Calculated properties

Formula; Space group; Case; Method; Result
Ga₂Se₂Te; #109; ε_[001] = -1%, uniaxial; B3PW91; calculated band gap 3.0 eV
Mg₂Cd₃S₄Se; #160; -; HSE06 hybrid DFT; calculated band gap 2.1 eV
Mg₂Ge₂P₃N; #5; -; PET-OMAD-S (machine-learned potential); "shear modulus (Hill average) 35.28 GPa; Young's modulus (Hill average) 92.13 GPa; highest zone-centre vibration of the computed cell 593.8 cm⁻¹; energy of mixing from MgGeP2 and MgGeN2 in the I-42d structure 61.79 meV/atom; Poisson's ratio (Hill average) 0.306; longitudinal speed of sound in a polycrystal 6.155 km/s"
La₆LuScO₂; #225; -0.5% isotropic strain within the (001) plane; HISS+SOC; calculated band gap 0.0 eV